Computed values

CaInGeH in P3m1 | PBEsol | volume: 19.5 Å³ per atom
Al$_{4}$ZnGa in P4/mmm | r²SCAN (remark: doubtful) | density of states within about 0.2 eV of the Fermi level: 0.346 states/eV per atom
Sc4InAlN6 in Amm2 | HSE06 | calculated band gap: 1.68 eV
KNa$_{2}$SbO$_{4}$ in I$\bar{4}$2m, constrained to the RbNa$_{2}$SbO$_{4}$ lattice | LDA | calculated smallest direct gap: 2.861 eV
W$_{2}$Mo$_{3}$ in R$\bar{3}$m | WC | density of states within about 0.2 eV of the Fermi level: 0.537 states/eV per atom
ZrAl3-type Pd3In in I4/mmm | r²SCAN+SOC | volume: 16.0 Å³ per atom
SnGe$_{3}$S$_{2}$Se$_{2}$ in R3m, at p = 3 GPa | r²SCAN | lowest optical phonon at the zone centre (negative if imaginary): 53.36 cm⁻¹
PdAgZn in I4mm | HSE06 (remark: doubtful: it relaxed to a cell whose proportions differ from the given one's by over 8%) | volume: 15.5 Å³ per atom
HgPbTeSe in Pmm2 | r²SCAN | density: 6.755 g/cm³ | mean distance to the nearest neighbour: 2.812 Å | mean distance from Se to its 4 nearest neighbours: 2.835 Å | mean distance from Te to its 4 nearest neighbours: 2.997 Å
Ga$_{2}$AsP in Cmmm | r²SCAN | volume: 22.6 Å³ per atom
Si$_{2}$CGe in P6$_{3}$mc, biaxial ε$_{∥}$ = -1.5%, (0001) plane | r²SCAN+D3(BJ) | density of states within about 0.2 eV of the Fermi level: 0.177 states/eV per atom | energy relative to the unstrained cell: 4.836 meV/atom | mean in-plane stress, positive in tension: -3.605 GPa
Ag3TaS3Te in R3m | r²SCAN | density: 5.213 g/cm³ | mean distance to the nearest neighbour: 2.446 Å | lattice constant a: 8.960 Å | lattice constant c: 10.01 Å | mean distance from the Ag site to its 6 nearest neighbours: 2.762 Å